Simulation summary

NdO2 (C2/m) by DFT-PBEsol -> average volume per atom 13.9 Å3/atom
monoclinic La$_{2}$NiPtO$_{6}$ (#14), (010)-oriented surface, film thickness 5.7 Å by DFT-r2SCAN -> valence band maximum below the vacuum level 5.21 eV